{"compound": "CGe", "space_group": "P3m1", "system": "substitutional phosphorus impurity at the carbon site (PC) (site 4 of 5), 1 out of 15", "method": "DFT (LDA)", "remark": "doubtful: it includes the strain energy of another functional's geometry", "substitutional energy [eV]": 1.60}
{"compound": "(11-20) InS2Te surface", "space_group": "R-3m", "system": "3.8 Å thick film", "method": "DFT (r2SCAN)", "avg. NN distance r_NN [Å]": 2.538, "slab thickness between the outermost nuclei [Å]": 2.324, "minimum interatomic distance [Å]": 2.477}
{"compound": "(001) HfPd2Pt surface", "space_group": "Cmcm", "system": "9.2 Å thick film", "method": "DFT (r2SCAN)", "avg. NN distance r_NN [Å]": 2.710, "slab thickness between the outermost nuclei [Å]": 6.956, "minimum interatomic distance [Å]": 2.672}
{"compound": "(100) O4TiV surface", "space_group": "Pmma", "system": "5.7 Å thick film", "method": "PBEsol+DMFT", "largest screened d-shell local moment in the paramagnetic phase [Bohr magnetons]": 0.916, "max. instantaneous d moment [Bohr magnetons]": 1.697}
{"compound": "Ge2MgO3", "space_group": "C2/m", "method": "DFT (r2SCAN)", "density ρ [g/cm³]": 4.196, "avg. NN distance r_NN [Å]": 2.010, "a [Å]": 9.064, "b lattice parameter [Å]": 5.167, "lattice parameter c [Å]": 7.929, "lattice parameter β (conventional cell) [deg]": 112.0}
{"compound": "Ba3Ca", "space_group": "P4/mmm", "system": "(110) surface, 16.9 Å film", "method": "r2SCAN+SOC", "surface energy [J/m²]": 0.36}
{"compound": "(001) GeSbY2 surface", "space_group": "Cmcm", "system": "8.2 Å thick film", "method": "DFT-PBEsol", "electron work function [eV]": 3.64}
{"compound": "CdP2Sn chalcopyrite", "system": "substitutional mercury impurity at the cadmium site (HgCd), 1 out of 8", "method": "optB88-vdW", "calculated electronic gap between occupied and empty levels [eV]": 0.183}
{"compound": "Nb12MoAl3", "space_group": "Pmmm", "system": "neutral Al vacancy (site 1 of 2), 32-atom cell", "method": "r2SCAN+D3(BJ)-ATM", "density of states within about 0.4 eV of the Fermi energy [states/eV per atom]": 0.992}
{"compound": "Ti3Cu2AgAl9", "space_group": "R3", "method": "DFT (r2SCAN)", "density of states within about 0.4 eV of the Fermi energy [states/eV per atom]": 0.555, "enthalpy of mixing ΔH_mix from the P3m1 end members TiCuAl3 and TiAgAl3 [meV per atom]": 3.908}
{"compound": "CoAl3", "space_group": "P42/mnm", "system": "neutral Al-on-Co antisite, 32-atom cell, Al-rich", "method": "hybrid DFT (HSE06)", "remark": "doubtful: it includes the strain energy of another functional's geometry", "E_f [eV]": 1.98}
{"compound": "Zn3Sn5O8", "space_group": "P4mm", "method": "r2SCAN+rVV10", "heat of formation [eV per atom]": -1.32}
{"compound": "HfMo3", "space_group": "Immm", "method": "hybrid DFT (HSE06)", "density of states within about 0.4 eV of the Fermi energy [states/eV per atom]": 0.497}
{"compound": "Mg3Ni4P4", "space_group": "C2/m", "system": "neutral B interstitial, 33-atom cell", "method": "hybrid DFT (HSE06)", "density of states within about 0.4 eV of the Fermi energy [states/eV per atom]": 0.265}
{"compound": "As2B5P2Sb", "space_group": "Imm2", "system": "substitutional mercury impurity at the boron site (HgB) (next to 2 As and 2 Sb), 1 out of 25", "method": "PET-OMat-S (machine-learned potential)", "substitutional energy [eV]": 3.06}
{"compound": "AgAu2In2Sn", "space_group": "P-4m2", "method": "DFT (LDA)", "density of states within about 0.4 eV of the Fermi energy [states/eV per atom]": 0.344}
{"compound": "InGa5As3Sb3", "space_group": "Cm", "system": "Hg substituting for Ga (site 4 of 5), 20% Hg", "method": "DFT (r2SCAN)", "a [Å]": 22.18, "b lattice parameter [Å]": 4.193, "lattice parameter c [Å]": 7.456, "average nearest-neighbor distance at the 4-coordinate dopant site [Å]": 2.725, "relative change in volume per atom [%]": 2.525}
{"compound": "Ba2FeNbO6", "space_group": "P4/mmm", "system": "Ta substituting for Nb, 1 in 4", "method": "hybrid DFT (HSE06)", "remark": "not the ground state", "density of states within about 0.4 eV of the Fermi energy [states/eV per atom]": 0.016, "total spin moment m_s of the cell [Bohr magnetons]": 19.99, "largest atomic spin magnetic moment [Bohr magnetons]": 4.190}
{"compound": "(110) Heusler Ag2InY surface", "system": "7.3 Å thick film", "method": "MS-PBEl", "density of states within about 0.2 eV of the Fermi energy [states/eV per atom]": 0.590}
{"compound": "HgMnSe2", "space_group": "P63/mmc", "system": "neutral vacancy on the selenium sublattice (VSe), supercell size: 32 atoms, reference: pure elements", "method": "mBEEF", "remark": "doubtful: it includes the strain energy of another functional's geometry", "E_f [eV]": 0.72}
{"compound": "In2PAs", "space_group": "Pmm2", "system": "neutral In vacancy (site 3 of 5), 32-atom cell", "method": "DFT-PBEsol", "remark": "doubtful", "largest atomic spin magnetic moment [Bohr magnetons]": 0.060}
{"compound": "(100) Al3V5 surface", "space_group": "I4/mmm", "system": "3.7 Å thick film", "method": "DFT (r2SCAN)", "surface energy [J/m²]": 2.16}
{"compound": "(110) BiCePt surface", "space_group": "F-43m", "system": "9.6 Å thick film", "method": "DFT-PBEsol", "surface energy [J/m²]": 1.06}
{"compound": "MgO3Zn2", "space_group": "Amm2", "system": "substitutional copper impurity at the zinc site (CuZn) (site 3 of 4), 1 out of 8", "method": "rVV10", "substitutional energy [eV]": 2.04}
{"compound": "SrSn2Te3", "space_group": "Immm", "method": "DFT-PBEsol", "volume [A^3/atom]": 33.1}
{"compound": "(110) Ge2PdY surface", "space_group": "P21/m", "system": "8.6 Å thick film", "method": "hybrid DFT (HSE06)", "density of states within about 0.2 eV of the Fermi energy [states/eV per atom]": 0.326}
{"compound": "(100) AlAs3In2 surface", "space_group": "C2", "system": "6.3 Å thick film", "method": "HSE12", "calculated smallest valence-to-conduction band gap at the same k-point [eV]": 1.134}
{"compound": "A15 Nb3Ge", "space_group": "Pm-3n", "method": "HSEsol", "density of states within about 0.4 eV of the Fermi energy [states/eV per atom]": 0.912}
{"compound": "GeNiPd", "space_group": "P4/nmm", "system": "substitutional magnesium impurity at the palladium site (MgPd), 1 out of 8", "method": "hybrid DFT (HSE06)", "substitutional energy [eV]": 1.74}
{"compound": "GeHf2O8Si", "space_group": "Cmm2", "system": "substitutional vanadium impurity at the silicon site, 1 out of 4", "method": "r2SCAN+D3(BJ)-ATM", "substitutional energy [eV]": 0.29}
{"compound": "CdO", "space_group": "P63/mmc", "system": "(11-20) surface, 9.6 Å film", "method": "hybrid DFT (HSE06)", "avg. NN distance r_NN [Å]": 2.184, "slab thickness between the outermost nuclei [Å]": 7.700, "minimum interatomic distance [Å]": 2.153}
{"compound": "Ta4Ru3Al", "space_group": "P4/mmm", "system": "(110) surface, 10.6 Å film", "method": "HSEsol", "density of states within about 0.2 eV of the Fermi energy [states/eV per atom]": 0.364}